Calculated properties

Q: What does r²SCAN give for rutile GeO2 (P42/mnm) with a 2.08% Nb fraction on the Ge sublattice (7.5×10²⁰ cm⁻³) (neutral dopants in a periodic supercell, undoped r2SCAN lattice parameters, without SOC) (remark: not checked against measurements)?
A: The valence-band shift ΔEv relative to the undoped crystal, aligned at the host cores is -0.011 eV, the retained spectral weight at the valence band maximum (VBM) is 99 %, the VBM weight on Nb is 0.0 %, the Ev(minority spin) − Ev(majority spin) is -0.001 eV, the CBM energy of the doped crystal relative to the pristine CBM, after alignment at the host cores is 0.104 eV and the fraction of spectral weight preserved at the conduction band edge is 95 %.

Q: What does PBEsol ΔSCF on r2SCAN geometries give for the Y(Zr)-Nb(Zr) complex in monoclinic zirconia (P2_1/c, No. 14) (charge 0, atom: Y with 7 O at 2.16 to 2.33 Å, part of the defect) (remark: such values missed their lab check, which had only other elements)?
A: The Y 3d core-level shift with respect to Y_Zr in the -1 charge state is 0.27 eV.

Q: What does DD-r2SCAN give for the point defect Mg(Ti) in anatase titanium dioxide (I4_1/amd, No. 141) (μ_tot(q = +1) = 1 μB, μ_tot(q = 0) = 0 μB) (remark: the same atoms are lower as another defect; the host itself traps this carrier about as well)?
A: The trap level Et − Ev (+/0) is 1.02 eV and the trap depth Ec − Et (+/0) is 2.95 eV.

Task: estimate the DD-r2SCAN result for the V(O)-Al(Hf) complex in monoclinic hafnium oxide (O site, CN = 4 (Hf), d_avg = 2.20 Å, M = 0 μB (q = -1), 1 μB (q = -2)) (remark: the pair isn't bound at some charges; from an extrapolated curve; such values missed their lab check).
Answer: ΔE_rel at q = -2, initial geometry q = -1 0.76 eV and Huang-Rhys parameter for charge state -2, from the relaxed geometry of charge state -1 20

Task: estimate the r²SCAN result for P substituting for Cu at the Σ5 (310)[001] symmetric tilt grain boundary in θ-CuAl2 (1.1 solute atoms per nm²) (remark: may include another fault beside the boundary).
Answer: minimum P-Cu distance 2.31 angstrom, minimum P-Al distance 2.35 angstrom and extra boundary-normal displacement of the grains compared with the clean boundary (positive = expansion) 0.05 angstrom

Task: estimate the rev-vdW-DF2 on r2SCAN+rVV10 geometries result for the reaction Ga-O + NH3 → Ga-NH2 + H-O of one molecule with one Ga-O bond in amorphous InGaZnO4 (at one 2 Å bond picked for a low transition state, with the attacked Ga bonded to 5 O, and the leaving O to 2 Ga and 2 In at angles of 93°, 100° and 121° to the bond) (remark: barely checked against measurements; a learned potential made the glass; other bonds change too; probably about 0.2 eV too low, to judge by coupled cluster on molecules; the search is unsure in glasses with a metal; includes the molecule's move from another atom, where it may react more easily; the attacked bond doesn't fully break).
Answer: Ea (from the molecule's lowest state next to the bond) 1.11 eV

Q: What does rev-vdW-DF2 give for the reaction Al(Me-amd)I* → Al(Me-amd)* + I* on Al-terminated NiAl(100) (Me-amd: N,N'-dimethylacetamidinate) (remark: this method missed its lab check)?
A: The forward activation barrier from the adsorbed reactant is 0.43 eV.

Q: What does ωB97M-V/C-PCM//B3LYP-D4 give for Si–Si scission by aqueous NH4⁺/HF2⁻ in SiHF2-SiH3 (Si cluster model) (3 additional explicit water molecules, 1 M preassociated etchant, associative pathway) (remark: this method missed its lab check; the change with temperature is unreliable)?
A: The log10(k_Eyring/s⁻¹) per bond at 80 °C with 1 mol/L pre-associated etchant is 0.0.

Task: estimate the r²SCAN result for Zr (zirconium) (P6_3/mmc, No. 194) ((0001)[2-1-10] shear loading, all other σij = 0).
Answer: volumetric strain at a shear strain of 17.5% -0.9 %, volumetric strain at a shear strain of 19.2% -1.1 % and volumetric strain at a shear strain of 21% -1.3 %

Task: estimate the r2SCAN+rVV10 result for the band of the bend of GeH bonded to three Si (2 modes per cell) at the reacting site after the step Si-H* + Hf(NEtMe)4 → Si-Hf(NEtMe)3* + HNEtMe on H/Si0.5Ge0.5(100)-(2×1) with two H per dimer (one on each atom) (cell area 1.2 nm²) (remark: one random arrangement of the alloy; the product may have lower forms).
Answer: lower end of the band's harmonic frequency range 570 cm-1 and upper end of the band's harmonic frequency range 598 cm-1

Q: What does PBEsol ΔSCF on HSE06 geometries give for a Ga atom (bonded to 4 O at 1.79 to 1.88 Å; 3.1 Å from the defect's centre; 0.3 Å into the amorphous InGaZnO4 from the interface) at an O vacancy with added H (charge +3; 2.1 Å into the amorphous InGaZnO4 from the interface) in a stack of all-amorphous Al2O3-on-InGaZnO4 stack (remark: atoms' shifts narrowly missed their lab check; one small model of the interface; includes a wider rearrangement of the stack; an unsure alignment; atoms move off their sites; the passivant doesn't stay bonded at the defect)?
A: The Ga 2p BE shift (reference: mean peak position inside the amorphous InGaZnO4, defect absent) is 0.47 eV, the gallium 2p chemical shift excluding final-state screening, referred to the average photoemission line inside the amorphous InGaZnO4 film without the defect is 0.25 eV and the final-state contribution to the Ga 2p core-level shift relative to the mean line inside defect-free amorphous InGaZnO4 is 0.22 eV.

Q: What does r²SCAN give for LiTaO3 (R3c) (LiNbO3-type structure, in biaxial tension in (0001), equal strains in the plane, free along its normal) (remark: past the first instability in r2SCAN)?
A: The ε⊥ at biaxial strain ε∥ = 8% is -3.2 % and the ε⊥ at biaxial strain ε∥ = 10% is -3.0 %.

Task: estimate the r²SCAN result for CdSe (cadmium selenide) (F-43m, No. 216) ((111)[1-10] shear loading, all other σij = 0).
Answer: min. phonon freq. (31.5% shear strain, small-supercell q-points, excl. Γ acoustic modes, imaginary if < 0) 0.78 THz

Q: What does a mean-field microkinetic model on rev-vdW-DF2 (worse than guessing on published processes) give for Ir growth on Ir(100) by thermal ALD with successive exposures to (1,5-cyclooctadiene)(cyclopentadienyl)iridium, O3 and H2 (doses: 10 Pa for 2 s then 100 Pa for 10 s then 100 Pa for 10 s, with 5 s purges, cod: 1,5-cyclooctadiene) (remark: this model missed its lab check; the model has no sink for the precursor's carbon, so any that stays limits growth; no growth of Ir, with solid C favoured; that may be false, as this functional puts deposition too far uphill)?
A: The net Ir loading per cycle at T = 100 °C is 0.00 atoms/nm².

Task: estimate the r²SCAN result for SiO2 (silica) (P4_12_12, No. 92) (tetragonal α-cristobalite, [100] shear on (010) planes, relaxed in all other stresses) (remark: past the first instability in r2SCAN; on a coarse k-mesh that may miss the band edges).
Answer: band gap at the r2SCAN maximum stress 4.09 eV

Q: What does optB88-vdW on rev-vdW-DF2 geometries give for an ordered monolayer of the carboxylic acid C7HF5O2 (R-COOH → RCOO* + ½ H2, R = pentafluorophenyl) on adsorbate-free Co(0001) surface (areal density 2.72 nm⁻², 1-molecule supercell) (remark: not checked against measurements; noisy by about 0.05 eV)?
A: The substrate workfunction (WF) before SAM deposition is 5.23 eV.

Q: What does HSE give for the Ge(Al)-Cl(O) complex in alpha-alumina (charge -1, spin 1/2, about C1 symmetry, nucleus: O with 3 Al at 1.78 to 1.88 Å, 2.87 Å from the atom with the most spin)?
A: The a_iso(¹⁷O) is -11.5 MHz, the anisotropic part b of the ¹⁷O hyperfine interaction (A∥ = a_iso + 2b) is -2.77 MHz, the ¹⁷O nuclear quadrupole coupling e²Qq/h is 3.64 MHz, the asymmetry parameter of the electric-field-gradient (EFG) tensor is 0.70, the Voronoi spin population of the atom is 0.029 electrons and the spin-up minus spin-down s occupation in the atom's PAW sphere is 0.001 electrons.

Task: estimate the HSE06 on r2SCAN+rVV10 geometries result for layered hexagonal GaN co-doped with 8.33 cat% Mg and 8.33 cat% Hf, held flat (on a wurtzite-phase (0001) template at -2% epitaxial strain, single quasirandom Ga40Mg4Hf4N48 supercell) (remark: this method missed its lab check).
Answer: calculated energy gap (counting any defect levels) 2.98 eV

Task: estimate the ωB97M-V//r2SCAN+rVV10 result for Si(OEt)4 adsorbed on Ge(100)-(2×1), with one OH and one H on each dimer, and every OH on the same side of the row (associative (non-dissociative) adsorption at 0.78 nm⁻²) (remark: not checked against measurements).
Answer: adsorption energy (negative if bound) -1.07 eV

Task: estimate the r2SCAN on r2SCAN+rVV10 geometries result for a C atom (bonded to H and 2 C) of intact adsorbed hexafluoroacetylacetone (enol) on bare bixbyite In2O3(111) (coverage 0.56 per nm²).
Answer: atoms-in-molecules (AIM) charge on C in the ground state 0.11 e, Bader charge on C in the core-hole state, including the charge of the hole -1.21 e and Bader electron gain ΔN of the adsorbate in response to core ionization (overestimates the transferred charge) 0.25

Q: What does LAK on r2SCAN geometries give for a Ga atom (bonded to 4 O at 1.81 to 1.86 Å) (the lower in coupling of 2 such) in non-crystalline Ga-Zn oxide of metal composition Ga:Zn = 5:1 (quenched structure 6, no defects) (remark: such values missed their lab check; a learned potential made the glass)?
A: The ⁷¹Ga NMR quadrupolar coupling parameter C_Q is -14.0 MHz.

Task: estimate the RPBE on rescaled r2SCAN geometries result for a freestanding 2.92 nm (110) film of PtAl2 (platinum dialuminide) (Fm-3m, No. 225) (number of atomic layers N = 14).
Answer: N(EF) 0.407 states/(eV atom)

Q: What does LDA give for antipolar o-HfO2 (Pbca) with 6.25% Lu cation substitution compensated by 1.56% vacancies on the O sublattice (epitaxially strained to the (111) plane of the polar phase at 0% biaxial strain, in its own lowest-energy orientation, single Hf30Lu2O63 SQS) (remark: not checked against measurements)?
A: The short lattice constant of the pseudocubic cell is 4.965 angstrom, the intermediate axis length of the pseudocubic unit cell is 5.029 angstrom and the largest of the three pseudocubic cell lengths is 5.182 angstrom.

Q: What does HISS give for V_O with added N near the a-SiO2/a-InGaZnO4 interface (model 2) (in the amorphous InGaZnO4, 0.5 Å away from interface 2) (remark: one site in one model; shallow levels aren't counted; includes a wider rearrangement of the stack; a more oxidized form may be more stable; a charge that is stable in HSE06 wasn't tried in r2SCAN)?
A: The stable charge state q at EF = EV (amorphous InGaZnO4) is 5 e.

Task: estimate the r2SCAN+rVV10//rev-vdW-DF2 result for the reaction RuHCl(CO)3* → RuCl(CO)3* + H* on Al/Ru-terminated RuAl(110) (remark: the same calculation in rev-vdW-DF2 missed its lab check; the slab's lower magnetic state isn't used).
Answer: forward activation barrier from the adsorbed reactant 0.18 eV

Q: What does LAK on r2SCAN geometries give for an O atom (bonded to 3 In and 1 Zn; 2.59 Å from the defect) at an O vacancy (charge 0; the missing O was bonded to 2 In and 1 Zn; nearest metals Zn at 1.7 Å, In at 2.1 Å, In at 2.5 Å, Zn at 2.7 Å and In at 3.0 Å) in non-crystalline In-Zn oxide of metal composition In:Zn = 5:1 (remark: such values missed their lab check; a learned potential made the glass; it may ionize in a larger cell)?
A: The oxygen-17 quadrupolar coupling C_Q is -1.24 MHz.

Task: estimate the harmonic transition-state theory on r2SCAN+rVV10//rev-vdW-DF2 result for the surface reaction Cu(CH3NC(CH3)NCH2)_ads → Cu_ads + CH3NC(CH3)NCH2_ads on Cu(111) (remark: the same calculation in rev-vdW-DF2 missed its lab check on barriers).
Answer: log10 of the forward rate constant in s⁻¹ at 200 °C 8.8, log10 of the forward rate constant in s⁻¹ at 300 °C 9.4, log10 of the forward rate constant in s⁻¹ at 400 °C 9.8 and log₁₀(k_−1/s⁻¹), reverse step, per site with θ = 1 for each reacting adsorbate, T = 300 °C 10.6

Q: What does r²SCAN give for a Si dangling bond (backed by two Si and one Ge) with added SH near the interface of SiO2 on Si0.5Ge0.5(001) strained to Si (within Si0.5Ge0.5, 0.8 Å from interface no. 2) (remark: one site in one model; the site was built around H, so may be tight; a lower structure may be missing; its depth differs with its charge; not checked against measurements)?
A: The SH binding energy (positive = bound) vs. the free radical, charge state 0 before and after is 2.48 eV, the binding energy of SH (positive for bound) referenced to the free SH radical, EF at the valence-band maximum of Si0.5Ge0.5 is 2.48 eV, the SH-radical binding energy, positive if bound, Fermi level at the gap center of Si0.5Ge0.5 is 2.47 eV and the energy released on binding a free SH radical, EF at the CBM of Si0.5Ge0.5 is 2.26 eV.

Q: What does PBEsol on HSE06 geometries give for the N(O)-C(N) complex in sinoite (disilicon dinitride oxide) (charge -1, spin 1/2, about C1 symmetry, nucleus: Si with 4 N at 1.62 to 1.77 Å, 4.38 Å from the atom with the most spin)?
A: The Voronoi spin population of the atom is 0.013 electrons.

Q: What does rev-vdW-DF2 give for Ti(N(CH3)2)2Cl2 adsorbed on Al-terminated Al3Ti(110) precovered with 17.1 H per nm² (surface cell area 1.4 nm²) (remark: the layer rearranges into a higher form than its reference, and a lower one may exist; the search may have missed a lower arrangement of the layer)?
A: The q_Bader(ads) is -0.82 e, the work function shift upon adsorption is -0.47 eV and the harmonic ν_max of the adsorbate is 3032 cm-1.

Task: estimate the r2SCAN+rVV10 result for the reaction SiH4(g) → SiH3* + H* (dissociative adsorption) at two top atoms that face each other across a trough (bare Si and bare Si) on H-terminated Si(110) except at the reaction site (1.25 nm² surface cell).
Answer: zero-point vibrational contribution to the activation energy out of the adsorbed precursor state -0.05 eV, ΔZPE of the transition state relative to the separated reactants -0.03 eV, zero-point correction to E_ads before reaction 0.02 eV and zero-point vibrational energy (ZPVE) correction to the reaction energy of the product relative to the separated reactants 0.06 eV

Task: estimate the HSE06 at r2SCAN's lattice result for the H(i)-H(i) complex in C-type yttrium oxide (charge 0, C1 symmetry, local vibrational mode: the 3rd highest of 6) (remark: the structure may be metastable in r2SCAN).
Answer: harmonic wavenumber 1138 cm-1